Calculated properties

We ran r2SCAN+D3(BJ) on PoTe3Se8 [P2/m] (remark: doubtful: the gap is so narrow that the bands may be inverted) and found that its mean electron mass is 0.09 m_e.
We ran HSE06 on PbZnSeTe [Cc] (remark: doubtful: this method may have relaxed the cell to another structure than the given one) and found that its mean electron mass is 0.30 m_e.
When Sc6GaN7 [I4/mmm] is calculated with r2SCAN, the mean electron mass is 0.25 m_e.
We ran r2SCAN on Ag2FeInO4 [C2/m] and found that its mean electron mass is 0.46 m_e.
We ran HSE12s on InGa5BN7 [No. 160] and found that its mean electron mass is 0.24 m_e.
We ran HSE06 on NaBeSb [No. 187] and found that its mean electron mass is 0.34 m_e.
We ran r2SCAN on Hf4Au4InGa3 [No. 215] and found that its mean electron mass is 0.40 m_e.
We ran r2SCAN on Ba3Mg3SbAs2H3 [R3] and found that its mean electron mass is 0.38 m_e.